Calculated properties

Ni₂CuAl₄ (R3m, No. 160)
functional: r²SCAN+rVV10
enthalpy of formation: -0.2 eV/atom

Pt3Ag (R-3m), (11-20) surface, 5.5 Å film
functional: r²SCAN+SOC
E_vac − E_F: 5.1 eV

HfSnS₄, S-site P (P_S) (next to 1 Hf and 2 Sn) in a sheet, dopant: P, 12.5%
functional: GGA-PBEsol
calculated largest E_g near the Fermi energy: 0.451 eV
calculated gap between the highest occupied and lowest unoccupied levels: 0.451 eV

Sr₃As₂P (P6̄2m, No. 189)
functional: MACE-MPA-0 (machine-learned potential)
bulk elastic modulus: 42 GPa

In₃Ga₃P₂As₄ (P3m1, No. 156), In-site Cd (Cd_In) (next to 4 P), 1 in every 9 substituted
functional: r²SCAN
unit-cell edge length a: 4.089 Å
c-axis length: 20.41 Å
average distance from the dopant site to its 4 nearest neighbors: 2.539 Å
volumetric strain based on volume per atom: -0.231 %

orthogersdorffite (NiAsS)
functional: DFT-LDA
remark: doubtful: it includes the strain energy of another functional's geometry
enthalpy of formation: -0.4 eV/atom

SrNi₄P₂ (Cmmm, No. 65)
functional: r²SCAN
unit-cell edge length a: 3.886 Å
b lattice parameter: 13.84 Å
c-axis length: 3.885 Å
calculated density: 6.109 g/cc
mean nearest-neighbor separation: 2.323 Å
minimum nearest-neighbour distance: 2.169 Å

ZnTa₂O₆ (P4₂/mnm, No. 136), O-site C (C_O) (site 1 of 2), dopant: C, 8.33%
functional: GGA-PBEsol
total magnetization of the cell: 2 μ_B

TaW₅Mo₂ (I4/mmm, No. 139), neutral W monovacancy (V_W) (next to 8 W), 32-atom supercell
functional: GGA-PBEsol
electronic DOS in a window of about ±0.4 eV centered on the Fermi energy: 0.516 states/eV per atom

La₃Au₂Ag₃ (P31m, No. 157), Au-site Pd (Pd_Au), 1 in every 6 substituted
functional: HSE
electronic DOS in a window of about ±0.4 eV centered on the Fermi energy: 0.607 states/eV per atom

CrNbCN (R3m), neutral Cr-on-Nb antisite, 28-atom cell
functional: GGA-PBEsol
remark: doubtful
electronic DOS in a window of about ±0.4 eV centered on the Fermi energy: 0.517 states/eV per atom
spin polarization P close to the Fermi level: 23.48 %
total magnetization of the cell: 11.84 μ_B
highest spin moment of any atom: 1.889 μ_B

SrCa₃Rh (P1̄, No. 2), neutral Rh monovacancy (V_Rh), 30-atom cell, chemical potentials of the pure elements
functional: BEEF-vdW
remark: doubtful: it includes the strain energy of another functional's geometry
formation enthalpy: 1.5 eV

InGa₂P₃ (P2, No. 3)
functional: GGA-PBEsol
calculated largest E_g near the Fermi energy: 1.123 eV
calculated gap between the highest occupied and lowest unoccupied levels: 1.123 eV

Co₄PdPt₂Mn₂ (C2/m, No. 12)
functional: r²SCAN
electronic DOS in a window of about ±0.4 eV centered on the Fermi energy: 0.699 states/eV per atom
spin polarization P close to the Fermi level: -52.04 %
highest spin moment of any atom: 3.688 μ_B

Cr₂Se₂ClI (Pmm2, No. 25)
functional: HSEsol
magnetic moment: 1.0 μ_B/atom

Ga2AlAsSe3 (Cm), (010) surface, 9.7 Å film
functional: HSE12
remark: doubtful: the cell's symmetry or starting geometry may have kept it from a lower structure
calculated direct band gap: 2.241 eV